Simulation summary

[r2SCAN+rVV10] orthorhombic rubidium yttrium silver sulfide (RbY2AgS4) (space group Cmcm, No. 63) (remark: no self-trapped carrier was found): hole self-trapping energy = 0.00 eV
[r²SCAN] MgZnS2 (space group P-4m2) (remark: no self-trapped carrier was found): hole self-trapping energy = 0.00 eV
[r²SCAN] trigonal barium copper tin sulfide (BaCu2SnS4) (space group P3121, No. 152) (remark: no self-trapped carrier was found): hole self-trapping energy = 0.00 eV
[r²SCAN] orthorhombic zirconium tungsten nitride (Zr3WN6) (space group Cmc21, No. 36) (remark: no self-trapped carrier was found): hole self-trapping energy = 0.00 eV
[r²SCAN] Zn2InPN4 (space group Pmn21) (remark: no self-trapped carrier was found): hole self-trapping energy = 0.00 eV
[r²SCAN] tetragonal magnesium zinc tin oxide (MgZnSnO4) (space group P4122, No. 91): hole self-trapping energy = 0.411 eV, hole polaron level above the VBM = 1.48 eV
[r²SCAN] monoclinic HfO2: hole self-trapping energy = 0.407 eV, hole polaron level above the VBM = 1.36 eV
[r2SCAN+rVV10] trigonal BiGeTe3 (space group P-31m, No. 162) (remark: no self-trapped carrier was found): hole self-trapping energy = 0.00 eV
[r2SCAN+rVV10] rhombohedral calcium hafnium nitride (CaHfN2) (space group R-3m, No. 166) (remark: no self-trapped carrier was found): hole self-trapping energy = 0.00 eV
[r2SCAN+rVV10] monoclinic AgSbS2 (space group C2/c, No. 15) (remark: no self-trapped carrier was found): hole self-trapping energy = 0.00 eV
[r²SCAN] monoclinic Ag2CdSiSe2S2 (space group C2, No. 5) (remark: no self-trapped carrier was found): hole self-trapping energy = 0.00 eV
[r²SCAN] monoclinic Ag2CO3 (space group P21/m, No. 11) (remark: no self-trapped carrier was found): hole self-trapping energy = 0.00 eV
[r2SCAN+rVV10] tetragonal CuHg2BSe4 (space group I-4, No. 82) (remark: no self-trapped carrier was found): hole self-trapping energy = 0.00 eV
[r²SCAN] antiperovskite Mg3AsN (remark: no self-trapped carrier was found): hole self-trapping energy = 0.00 eV
[r²SCAN] monoclinic ZnBeSi2N4 (space group Pc, No. 7): hole self-trapping energy = 0.11 eV, hole polaron level above the VBM = 0.61 eV
[r²SCAN] monoclinic Cu2Ga2Se3S (space group C2, No. 5) (remark: no self-trapped carrier was found): hole self-trapping energy = 0.00 eV
[r²SCAN] chalcopyrite CaGeN2 (remark: no self-trapped carrier was found): hole self-trapping energy = 0.00 eV
[r²SCAN] cubic Ag7PS6 (space group P213, No. 198) (remark: no self-trapped carrier was found): hole self-trapping energy = 0.00 eV
[r²SCAN] CsPaO3 (space group Pm-3m) (remark: no self-trapped carrier was found): hole self-trapping energy = 0.00 eV
[r²SCAN] rhombohedral SmGeO (space group R-3m, No. 166) (remark: no self-trapped carrier was found): hole self-trapping energy = 0.00 eV
[r2SCAN+rVV10] orthorhombic potassium tantalum telluride (K3TaTe4) (space group Pnma, No. 62) (remark: no self-trapped carrier was found): hole self-trapping energy = 0.00 eV
[r²SCAN] trigonal barium magnesium tantalum oxide (Ba3MgTa2O9) (space group P-3m1, No. 164): hole self-trapping energy = 0.50 eV, hole polaron level above the VBM = 1.68 eV, STH level depth on oxygen = 1.68 eV
[r²SCAN] rhombohedral calcium zirconium oxide (CaZrO3) (space group R-3, No. 148): hole self-trapping energy = 0.652 eV, hole polaron level above the VBM = 2.02 eV
[r²SCAN] Mg5SeS4 (space group R-3m) (remark: no self-trapped carrier was found): hole self-trapping energy = 0.00 eV
[r²SCAN] orthorhombic indium telluride (In4Te3) (space group Pnnm, No. 58) (remark: no self-trapped carrier was found): hole self-trapping energy = 0.00 eV
[r2SCAN+rVV10] monoclinic SiCCl3F3 (space group P21/c, No. 14): hole self-trapping energy = 0.593 eV, hole polaron level above the VBM = 1.55 eV
[r2SCAN+rVV10] AgZnGaTe3 (space group Cm) (remark: no self-trapped carrier was found): hole self-trapping energy = 0.00 eV
[r2SCAN+rVV10] KLiF2 (space group C2/c): hole self-trapping energy = 1.96 eV, hole polaron level above the VBM = 4.94 eV, hole polaron migration barrier = 0.27 eV
[r2SCAN+rVV10] tetragonal Mg2Cd3TeS4 (space group I-4m2, No. 119) (remark: no self-trapped carrier was found): hole self-trapping energy = 0.00 eV
[r²SCAN] chalcopyrite LiInSe2 (remark: no self-trapped carrier was found): hole self-trapping energy = 0.00 eV
[r2SCAN+rVV10] Y2O2(O2) (space group C2/m): hole self-trapping energy = 0.80 eV, hole polaron level above the VBM = 2.08 eV
[r²SCAN] triclinic Ca2As2O7 (space group P-1, No. 2): hole self-trapping energy = 1.068 eV, hole polaron level above the VBM = 2.33 eV